Calculated properties

Compound; Case; Method; Remark; Net Al growth per cycle (100 °C) [atoms/nm²]; Net Cu growth per cycle (100 °C) [atoms/nm²]
thermal ALD of CuAl2 on Al/Cu-terminated θ-CuAl2(101) from Cu(hfac)2, then Al(C2H5)3; doses: 10 Pa for 2 s then 100 Pa for 10 s, with 5 s purges, hfac: hexafluoroacetylacetonate; a mean-field microkinetic model on optB88-vdW//rev-vdW-DF2 (worse than guessing on published processes); "this model missed its lab check; the precursor already loosens a ligand as it lands; the model has no sink for the precursor's carbon, so any that stays limits growth; saturation is unsure, as dense layers rebuild the surface; no growth of CuAl2, with solid AlF3 favoured; that may be false, as this functional puts deposition too far uphill"; 0.00; 0.00